Computed values

Compound; Symmetry; Case; Functional; Remark; Result
orthorhombic scandium gallium nitride Sc2GaN3; Pmmm; at the lattice parameters of Sc2InN3; PBEsol; -; "mean distance to the nearest neighbour 2.249 Å; mean distance from the Ga site to its 6 nearest neighbours 2.260 Å"
trigonal MgZn5S4Se2; P3m1; -; LDA; -; "mean electronic relative permittivity 6.164; long-wavelength refractive index (mean over directions) 2.483; birefringence (extraordinary less ordinary index) -0.010"
trigonal SrCoO6I; P312; at the lattice parameters of SrRhO6I; DD-RSH-CAM; -; theoretical band gap 6.21 eV
rhombohedral niobium chromium carbide NbCr2C2; R-3m; -0.75% [1-100] uniaxial strain; r2SCAN; without LO-TO splitting; highest zone-center phonon frequency 613 cm⁻¹